Calculated properties

GeSb4SnTe8 (space group Cm, #8), (001) plane strained biaxially by +2.4% by PET-OMat-S+D3(BJ) (machine-learned potential) => volume 33.4 Å³/atom
CrNaO8S2 (space group C2/m, #12) by r2SCAN => magnetic moment 0.25 μB/atom